Calculated properties

According to rev-vdW-DF2, Ga2TeS (R3m) has a direction-averaged hole mass m_h (harmonic mean) of 0.347 m0, a G_Hill of 16.57 GPa, an E_VRH of 41.61 GPa, a c11 of 77.01 GPa and a c12 of 20.75 GPa.

According to PBEsol, ZrMgLiNaSe4 (P2/m) (-0.5% uniaxial strain parallel to [100]) has a direction-averaged hole mass m_h (harmonic mean) of 0.408 m0, an energy relative to the unstrained structure of 0.140 meV/atom and an axial stress under uniaxial loading (tensile positive) of -0.391 GPa.